Computed values

Si$_2$ON$_2$ (No. 36), Pt incorporated on the Si sublattice (PtSi), with the pure elements as reservoirs by HSE06 (remark: a hybrid suits this metal reservoir poorly; not checked against measurements) => midgap formation energy 8.58 eV, most stable charge state with the Fermi level at midgap -1 e, ΔE$_f$(q = +1) with the Fermi energy at the VBM 8.41 eV, ΔE$_f$(q = 0) with the Fermi energy at the VBM 9.47 eV, ΔE$_f$(q = -1) with the Fermi energy at the VBM 11.88 eV, ΔE$_f$(q = -2) with the Fermi energy at the VBM 15.88 eV
ZB InAs, Fe incorporated on the In sublattice (FeIn), with the pure elements as reservoirs by HSE06 (remark: a hybrid suits this metal reservoir poorly; not checked against measurements) => midgap formation energy 1.08 eV, most stable charge state with the Fermi level at midgap 0.00 e, ΔE$_f$(q = 0) with the Fermi energy at the VBM 1.08 eV, ΔE$_f$(q = -1) with the Fermi energy at the VBM 1.37 eV
alpha-Ga$_2$O$_3$, Sb incorporated on the Ga sublattice (SbGa), with the pure elements as reservoirs by rev-vdW-DF2 with HSE06 band edges (remark: not checked against measurements) => midgap formation energy 1.35 eV, most stable charge state with the Fermi level at midgap 2 e
tetragonal PbTiO$_3$ (No. 99), Co incorporated on the Pb sublattice (CoPb), with the pure elements as reservoirs by HSE06 (remark: a hybrid suits this metal reservoir poorly; not checked against measurements) => midgap formation energy -0.16 eV, most stable charge state with the Fermi level at midgap 0.00 e, ΔE$_f$(q = +1) with the Fermi energy at the VBM -1.08 eV, ΔE$_f$(q = 0) with the Fermi energy at the VBM -0.16 eV, ΔE$_f$(q = -1) with the Fermi energy at the VBM 2.75 eV
rutile SnO$_2$, Li in an interstitial position ($\mathrm{Li_{i}}$), with the pure elements as reservoirs by r2SCAN with HSE06 band edges (remark: a lower state may be missing; not checked against measurements) => midgap formation energy -2.99 eV, most stable charge state with the Fermi level at midgap 1 e
GaSb-I, P incorporated on the Sb sublattice (PSb), with the pure elements as reservoirs by HSE06 (remark: an unsure finite-size correction; not checked against measurements) => midgap formation energy -0.22 eV, most stable charge state with the Fermi level at midgap 0.00 e, ΔE$_f$(q = 0) with the Fermi energy at the VBM -0.22 eV
cubic Y$_2$O$_3$, Se incorporated on the O sublattice (SeO), with the pure elements as reservoirs by rev-vdW-DF2 with HSE06 band edges (remark: not checked against measurements) => midgap formation energy 5.13 eV, most stable charge state with the Fermi level at midgap 0.00 e
4H-SiC (No. 186), Ca incorporated on the C sublattice (CaC), on the 2b site with 4 Si neighbours at a mean 1.88 Å, with the pure elements as reservoirs by r2SCAN with HSE06 band edges (remark: not converged with the cell's size; not checked against measurements) => midgap formation energy 10.05 eV, most stable charge state with the Fermi level at midgap 2 e
ferroelectric orthorhombic HfO$_2$, As in an interstitial position ($\mathrm{As_{i}}$), with the pure elements as reservoirs by HSE06 (remark: a lower state may be missing; not converged with the cell's size; not checked against measurements) => midgap formation energy 6.91 eV, most stable charge state with the Fermi level at midgap 3 e, ΔE$_f$(q = +3) with the Fermi energy at the VBM -2.20 eV
diamond-cubic Ge (No. 227), K in an interstitial position ($\mathrm{K_{i}}$), with the pure elements as reservoirs by rev-vdW-DF2 with HSE06 band edges (remark: an unsure finite-size correction; a lower state may be missing; not checked against measurements) => midgap formation energy 2.88 eV, most stable charge state with the Fermi level at midgap 1 e
ZrO$_2$ (No. 137), Mo incorporated on the Zr sublattice (MoZr), with the pure elements as reservoirs by HSE06 (remark: a hybrid suits this metal reservoir poorly; not checked against measurements) => midgap formation energy 5.46 eV, most stable charge state with the Fermi level at midgap 1 e, ΔE$_f$(q = +2) with the Fermi energy at the VBM -0.19 eV, ΔE$_f$(q = +1) with the Fermi energy at the VBM 2.60 eV, ΔE$_f$(q = 0) with the Fermi energy at the VBM 5.66 eV, ΔE$_f$(q = -1) with the Fermi energy at the VBM 10.54 eV
zinc-blende AlAs, Cu in an interstitial position ($\mathrm{Cu_{i}}$), with the pure elements as reservoirs by r2SCAN with HSE06 band edges (remark: a lower state may be missing; not checked against measurements) => midgap formation energy 1.32 eV, most stable charge state with the Fermi level at midgap 1 e
ZnInGaO$_4$ (No. 160), Li in an interstitial position ($\mathrm{Li_{i}}$), with the pure elements as reservoirs by HSE06 (remark: a lower state may be missing; not checked against measurements) => midgap formation energy -2.04 eV, most stable charge state with the Fermi level at midgap 1 e, ΔE$_f$(q = +1) with the Fermi energy at the VBM -3.57 eV
ordered Sc$_{0.125}$Al$_{0.875}$N (No. 8), Ga incorporated on the Al sublattice (GaAl), an ordered alloy, on the 2a site with 4 N neighbours at a mean 1.91 Å, with the pure elements as reservoirs by HSE06 (remark: not checked against measurements) => midgap formation energy 1.88 eV, most stable charge state with the Fermi level at midgap 0.00 e, ΔE$_f$(q = 0) with the Fermi energy at the VBM 1.88 eV
B$_4$C (No. 8), Ti in an interstitial position ($\mathrm{Ti_{i}}$), with the pure elements as reservoirs by r2SCAN with HSE06 band edges (remark: a lower state may be missing; not checked against measurements) => midgap formation energy 4.71 eV, most stable charge state with the Fermi level at midgap 1 e
Zn$_2$SnO$_4$ (No. 91), Pb incorporated on the Sn sublattice (PbSn), with the pure elements as reservoirs by rev-vdW-DF2 with HSE06 band edges (remark: not checked against measurements) => midgap formation energy 2.77 eV, most stable charge state with the Fermi level at midgap 0.00 e